DFT results

According to PBEsol (partly with r2SCAN force constants) + T-matrix and Boltzmann transport, the point defect Ni(C) in 4H-SiC (4H polytype, C k site, charge state +2, off-site Ni resembling an interstitial-vacancy pair, free-carrier scattering neglected, directionally averaged) (remark: the same calculation in r2SCAN missed its lab check on dopants that give free carriers; the defect's scattering is probably a little low; rough, as it's largely extrapolated to long waves; from a small supercell, whose images affect the defect strongly) has a lattice thermal conductivity at 300 K for a defect concentration of 1 × 10²¹ cm⁻³ of 45.5 W/(m K).
At the optB88-vdW//r2SCAN+rVV10 level, tetrakis(dimethylamido)zirconium adsorbed on bare TiN(100) (1.16 nm² cell) (remark: not checked against measurements) shows a molecular ΔE_ads (negative for binding) of -2.96 eV.
According to ωB97M-V/C-PCM//B3LYP-D4 with no outer waters and a literature proton hydration energy, [PtCl(OH)₅]2- + Cl- + H+ = [PtCl₂(OH)₄]2- + H₂O (aqueous) (remark: not checked against measurements, and ωB97M-V/SMD's mean absolute error on binding constants is 8.1 log units) has a log K_eq at 25 °C of 12.4.
According to r2SCAN meta-GGA, an O atom (bonded to 2 In and 1 Zn; 2.66 Å from the defect) at interstitial H (charge -1; as H on metal; nearest metals Zn at 1.8 Å, In at 1.9 Å, Ga at 2.6 Å, Zn at 2.7 Å and Ga at 3.4 Å) in low-density a-InGaZnO₄ model with ρ = 5.53 g·cm⁻³ (remark: such values missed their lab check; a learned potential made the glass; usually not the lowest form at this charge) has a C_Q(¹⁷O) of 3.91 MHz and an EFG asymmetry parameter η of 0.89.
According to r2SCAN-D4//ωB97X-D3(BJ), the gas-phase dissociative ionization e⁻ + CF3CF=CHF → CHF=CF⁺ + CF3 + 2 e⁻ (parent molecule: (Z)-1,2,3,3,3-pentafluoropropene) (remark: a ground state's spin is unsure) has a 0 K thermochemical threshold energy of 14.23 eV.
At the r2SCAN+rVV10//rev-vdW-DF2 level, the reaction AlH* → Al* + H* on Al-terminated γ-TiAl(110) (remark: the same calculation in rev-vdW-DF2 missed its lab check; the slab's lower magnetic state isn't used) shows an activation energy from the adsorbed reactant of 1.08 eV.
At the r2SCAN+rVV10 level, La-doped polar orthorhombic ZrO₂ (Pca2₁) with La on 6.25% of cation sites and charge-compensating vacancies on 1.56% of O sites (biaxially strained (0%) (001) film, one Zr₃₀La₂O₆₃ special quasi-random supercell, monodomain state, direction 1 the long axis and direction 3 the polar axis, with P measured from fluorite) (remark: not checked against measurements) shows a piezoelectric stress constant e33 of -1.67 C/m2, a piezoelectric stress constant e31 of -1.64 C/m2, a piezoelectric stress constant e32 of -1.91 C/m2, a piezoelectric stress constant e15 of -0.30 C/m2 and a piezoelectric stress constant e24 of 0.68 C/m2.
According to rev-vdW-DF2, the band of the N-C stretch of CH2 bonded to C and N (mixed with the N-C stretch of CH3 bonded to N; skeletal bend at Hf bonded to three N and Si; 3 modes per cell) at the reacting site after the step Si-H* + Hf(NEtMe)4 → Si-Hf(NEtMe)3* + HNEtMe on (111) face of silicon with one hydrogen atom chemisorbed on each outermost atom (1.2 nm² per periodic cell) (remark: not checked against measurements; the product may have lower forms) has an IR intensity per cell with the field normal to the surface of 9.6 km/mol.